Calculated properties

amorphous InGaZnO4, O atom (bonded to 2 In, 1 Ga and 1 Zn; 3.36 Å from the defect) at an O vacancy (charge 0; the missing O was bonded to 2 In and 1 Zn; nearest metals In at 1.8 Å, In at 1.8 Å, Zn at 2.9 Å, Zn at 3.4 Å and Ga at 3.6 Å) / HSE06 on r²SCAN geometries (remark: such values missed their lab check; a learned potential made the glass) / electric quadrupole coupling constant C_Q of the O-17 nucleus: 2.54 MHz
amorphous In-Ga-Zn oxide (In:Ga:Zn = 2:3:1), O atom (bonded to 3 In at 2.05 to 2.16 Å), defect-free, quenched sample 2 / LAK on r²SCAN geometries (remark: such values missed their lab check; a learned potential made the glass) / electric quadrupole coupling constant C_Q of the O-17 nucleus: 5.44 MHz
amorphous indium gallium zinc oxide with an atomic ratio of In:Ga:Zn = 4:1:1, O atom (bonded to 1 In and 2 Ga; 3.25 Å from the defect) at an O vacancy (charge +2; the missing O was bonded to 1 In, 1 Ga and 2 Zn; nearest metals In at 2.3 Å, Zn at 2.4 Å, Zn at 2.5 Å, Ga at 3.1 Å and Zn at 3.2 Å) / DFT (r2SCAN) (remark: such values missed their lab check; a learned potential made the glass; includes a lasting rearrangement of the glass) / electric quadrupole coupling constant C_Q of the O-17 nucleus: 5.04 MHz / quadrupolar asymmetry parameter ηQ: 0.27
amorphous indium gallium zinc oxide with an atomic ratio of In:Ga:Zn = 2:1:2, O atom (bonded to 1 In, 1 Ga and 1 Zn at 1.82 to 2.12 Å), sample 1, generated by quenching, no defect introduced / r²SCAN with semicore states (remark: such values missed their lab check; a learned potential made the glass) / electric quadrupole coupling constant C_Q of the O-17 nucleus: 4.61 MHz
amorphous In-Ga-Zn oxide (In:Ga:Zn = 2:1:1), O atom (bonded to 3 In and 1 Zn; 3.55 Å from the defect) at interstitial H (charge -1; as H on metal; nearest metals In at 1.8 Å, Ga at 2.6 Å, Zn at 2.7 Å, Zn at 2.7 Å and In at 2.7 Å) / DFT (r2SCAN) (remark: such values missed their lab check; a learned potential made the glass; usually not the lowest form at this charge; includes a lasting rearrangement of the glass) / electric quadrupole coupling constant C_Q of the O-17 nucleus: 1.79 MHz / quadrupolar asymmetry parameter ηQ: 0.84
amorphous In-Ga oxide (In:Ga = 3:1), O atom (bonded to 2 In and 1 Ga at 1.84 to 2.15 Å) (the lower in coupling of 2 such), defect-free, quenched sample 3 / DFT (r2SCAN) (remark: such values missed their lab check; a learned potential made the glass) / electric quadrupole coupling constant C_Q of the O-17 nucleus: 3.26 MHz / quadrupolar asymmetry parameter ηQ: 0.51